Simulation summary

## hexagonal BaMgCu2 (space group P6_3/mmc, #194)
r²SCAN results
C_abs/V of a small sphere in water (400–700 nm): 34 μm²/μm³
C_abs/V of a small sphere in water (700–1350 nm): 6.6 μm²/μm³

## tetragonal CaNi4Sn2 (space group I4/mcm, #140)
r²SCAN results
C_abs/V of a small sphere in water (400–700 nm): 21 μm²/μm³
C_abs/V of a small sphere in water (700–1350 nm): 7.6 μm²/μm³

## Ag5GaAl2 (space group Pbam)
r²SCAN results
C_abs/V of a small sphere in water (400–700 nm): 14 μm²/μm³
C_abs/V of a small sphere in water (700–1350 nm): 2.7 μm²/μm³

## tetragonal Nb5Sn2Ge (space group I4/mcm, #140)
r²SCAN results
C_abs/V of a small sphere in water (400–700 nm): 13 μm²/μm³
C_abs/V of a small sphere in water (700–1350 nm): 4.6 μm²/μm³